(101) surface of α-cristobalite SiO2 with 4.9 Q³ silanols/nm², band of the Si-O stretch of OH bonded to Hf and Si (one mode per cell) at the reacting site after the step O-HfCl3* + MeOH → O-HfCl2(OMe)* + HCl (earlier: HfCl4 binds at O-H and loses Cl as HCl), supercell cross-section 1.6 nm² / r2SCAN+rVV10 (remark: such values missed their lab check in r2SCAN+rVV10; the product may have lower forms) / harmonic wavenumber 839 cm-1 / harmonic wavenumber with D in place of H 851 cm-1